First-principles data

Q: What does LDA give for tetragonal Ag2ZnSiO4(1 0 0) surface in I-4 (film thickness 7.4 Å) (remark: doubtful: it includes the strain energy of another functional's geometry)?
A: The surface energy is 1.19 J/m2.

Q: What does HSE give for tetragonal HfNb2CN2(1 1 0) surface in I4mm (film thickness 8.9 Å) (remark: doubtful: it includes the strain energy of another functional's geometry)?
A: The surface energy is 1.55 J/m2.

Q: What does SG4 give for rhombohedral ordered CdS0.75Te0.25(11-20) surface in R3m (film thickness 8.5 Å) (remark: doubtful: it includes the strain energy of another functional's geometry)?
A: The surface energy is 0.26 J/m2.

Q: What does r²SCAN give for rhombohedral CaZnSbH(11-20) surface in R3m (film thickness 8.6 Å)?
A: The surface energy is 0.53 J/m2.

Task: estimate the GGA-PBEsol result for the (11-20) surface of InGa4As3Sb2 in R3m (8.4 Å film).
Answer: surface energy 0.54 J/m2

Q: What does r²SCAN+SOC give for TiNiSi-type LaPdSn(0 0 1) surface (film thickness 15.8 Å) (remark: doubtful: it includes the strain energy of another functional's geometry)?
A: The surface energy is 1.25 J/m2.

Q: What does HSE give for trigonal IrCo4Ag3(11-20) surface in P3m1 (film thickness 5.3 Å) (remark: doubtful: it includes the strain energy of another functional's geometry)?
A: The surface energy is 1.49 J/m2.

Task: estimate the MACE-MPA-0 (machine-learned potential) result for rhombohedral Ir2CuAl4(0001) surface in R-3m (film thickness 13.3 Å).
Answer: surface energy 1.41 J/m2

Q: What does GGA-PBEsol give for orthorhombic Mn5Ga6(0 1 0) surface in Immm (film thickness 9.2 Å)?
A: The surface energy is 1.92 J/m2.

Task: estimate the HSE result for the (110) surface of MgSc5Ir4 in P4/mmm (4.4 Å film) (remark: doubtful: it includes the strain energy of another functional's geometry).
Answer: surface energy 1.59 J/m2

Q: What does HISS give for anticotunnite dimagnesium silicide(0 0 1) surface (film thickness 12.0 Å) (remark: doubtful: it includes the strain energy of another functional's geometry)?
A: The surface energy is 0.80 J/m2.

Q: What does r²SCAN give for rhombohedral MgPd6Ga8(0001) surface in R-3 (film thickness 10.3 Å)?
A: The surface energy is 1.22 J/m2.